DFT results

Task: estimate the HSE06 result for a substitutional Ni atom (Ni$_\text{C}$) in cubic diamond (carbon) (charge 0, spin 1, about C3v symmetry, nucleus: Ni with 4 C at 1.76 to 1.77 Å, part of the defect and with the most spin) (remark: transition-metal guests' couplings missed their lab check; much of the isotropic part may be the PAW potential's error; the orbital term is left out, and may be large).
Answer: isotropic component of the nickel-61 hyperfine tensor 19.9 MHz

Q: What does PBEsol on HSE06 geometries give for a substitutional S atom neighboring a Ni interstitial defect (S$_\text{Si}$–Ni$_\text{i}$) in diamond cubic elemental silicon (charge +1, spin 1/2, about C1 symmetry, nucleus: Ni with 1 S at 2.22 Å and 5 Si at 2.28 to 2.57 Å, part of the defect and with the most spin) (remark: transition-metal guests' couplings missed their lab check; much of the isotropic part may be the PAW potential's error; the orbital term is left out, and may be large)?
A: The isotropic component of the nickel-61 hyperfine tensor is -127 MHz.